r²SCAN run on MnTi₂Te₄ in C2/m, monoclinic finished: calculated band gap with SOC = 0.00 eV
r²SCAN run on SrS₄O₁₃ in C2/c, monoclinic finished: mean net atomic charge of Sr from Bader analysis = 1.79 e, mean net atomic charge of S from Bader analysis = 3.93 e, mean net atomic charge of O from Bader analysis = -1.35 e